We ran HSE06 ΔSCF on r2SCAN+rVV10 geometries on a Si atom (in C4H12NSi; bonded to N and 2 C, and to O of the surface) of the adsorbed product of the step O-H* + SiMe2(NMe2)2 → O-SiMe2(NMe2)* + HNMe2 on hydroxyl-covered (0001) face of alpha-Al₂O₃ bearing 15.3 bridged OH groups per square nanometre (at a coverage of 0.73/nm²) (remark: its lab check passed, but had no case like this; the product may have lower forms) and found that its binding energy Eb of the silicon 2p3/2 level with respect to the vacuum level of the surface without adsorbates (calibrated to one measured line) is 105.41 eV.

When interstitial Al in Mo3Al [Pm-3n] (Al-Mo dumbbell on Mo's site, oriented about ⟨011⟩) is calculated with PBEsol + dilute-defect thermodynamics (remark: not checked against measurements), the apparent defect formation energy at 300 °C, stoichiometric composition is 7.08 eV, the apparent defect formation energy at 300 °C, 0.2 at.% excess Al is 6.07 eV and the apparent defect formation energy at 300 °C, 0.2 at.% excess Mo is 8.10 eV.

When a Hf atom (in C6H18HfN3; bonded to 3 N, and to 2 O of the surface) of the adsorbed product of the step O-Hf(NEtMe)3* + NH3 → O-Hf(NH2)(NEtMe)2* + HNEtMe (earlier: Hf(NEtMe)4 binds at O-H and loses NEtMe as HNEtMe) on α-cristobalite SiO₂(101) slab with single (Q3) silanols at a coverage of 4.9 nm⁻² (at a coverage of 0.61/nm²) is calculated with PBEsol ΔSCF on r2SCAN+rVV10 geometries (remark: its lab check passed, but had no case like this; its calibration, in a metal, may not carry over; the product may have lower forms; less sure for a transition metal in a compound), the binding energy Eb of the hafnium 4f7/2 level with respect to the vacuum level of the surface without adsorbates (calibrated to one measured line) is 20.73 eV.

When the reaction O-[C6H11]* + Hf(NMe2)4 → O-Hf(NMe2)3* + [C6H11]NMe2 (Hf(NMe2)4 = tetrakis(dimethylamido)hafnium) at a full inhibitor layer of 3-hexyne (bound by hexyne + H* → C6H11*; 2.7 per nm²) on amorphous TiO₂ with 4.1 OH/nm² (in-plane cell area 1.46 nm², pressure of the gas 10 Pa) is calculated with transition-state theory on optB88-vdW//r2SCAN+rVV10 (remark: not checked against measurements; one patch of a glass that a learned potential made; with estimated vibrations), the base-10 logarithm of the per-site net rate in s⁻¹ at 150 °C, assuming no competing reactions is -6.8, the base-10 logarithm of the per-site net rate in s⁻¹ at 250 °C, assuming no competing reactions is -6.8 and the base-10 logarithm of the per-site net rate in s⁻¹ at 350 °C, assuming no competing reactions is -6.7.